Simulation summary

When Ga1 In1 O6 W1 (P-31c, #163) (600 K) is calculated with r²SCAN, the phonon thermal conductivity in the a direction inside one 100 nm grain is 2.8 W/(m K), the b-axis κph within one 100 nm crystallite is 2.8 W/(m K) and the single-grain lattice thermal conductivity κl (c axis, 100 nm grain) is 2.3 W/(m K).
We ran r2SCAN+rVV10 on Ba2HBr2F (P-4m2) (at 600 K) and found that its phonon thermal conductivity in the a direction inside one 100 nm grain is 1.5 W/(m K), its b-axis κph within one 100 nm crystallite is 1.5 W/(m K) and its single-grain lattice thermal conductivity κl (c axis, 100 nm grain) is 1.0 W/(m K).
When Ba1 Er2 Se4 (Pnma, #62) (300 K) is calculated with r2SCAN+rVV10, the phonon thermal conductivity in the a direction inside one 100 nm grain is 1.2 W/(m K), the b-axis κph within one 100 nm crystallite is 2.8 W/(m K) and the single-grain lattice thermal conductivity κl (c axis, 100 nm grain) is 1.3 W/(m K).
When C1 Mn1 O3 (P2/c, #13) (300 K) is calculated with r2SCAN+U, the phonon thermal conductivity in the a direction inside one 100 nm grain is 3.5 W/(m K), the b-axis κph within one 100 nm crystallite is 3.2 W/(m K) and the single-grain lattice thermal conductivity κl (c axis, 100 nm grain) is 3.2 W/(m K).
When Ga1 Nb1 O4 (C2/m, #12) (300 K) is calculated with r²SCAN, the phonon thermal conductivity in the a direction inside one 100 nm grain is 4.3 W/(m K), the b-axis κph within one 100 nm crystallite is 7.2 W/(m K) and the single-grain lattice thermal conductivity κl (c axis, 100 nm grain) is 4.7 W/(m K).
When Ca2 In1 Mn1 O5 (P21, #4) (300 K) is calculated with r2SCAN+U, the phonon thermal conductivity in the a direction inside one 100 nm grain is 3.5 W/(m K), the b-axis κph within one 100 nm crystallite is 1.3 W/(m K) and the single-grain lattice thermal conductivity κl (c axis, 100 nm grain) is 2.0 W/(m K).
When Br1 Cl1 Eu2 F2 (P4mm, #99) (600 K) is calculated with r²SCAN, the phonon thermal conductivity in the a direction inside one 100 nm grain is 1.1 W/(m K), the b-axis κph within one 100 nm crystallite is 1.1 W/(m K) and the single-grain lattice thermal conductivity κl (c axis, 100 nm grain) is 0.56 W/(m K).
We ran r2SCAN+U on NiGeTeO6 (P-31c) (at 300 K) and found that its phonon thermal conductivity in the a direction inside one 100 nm grain is 9.4 W/(m K), its b-axis κph within one 100 nm crystallite is 9.4 W/(m K) and its single-grain lattice thermal conductivity κl (c axis, 100 nm grain) is 6.1 W/(m K).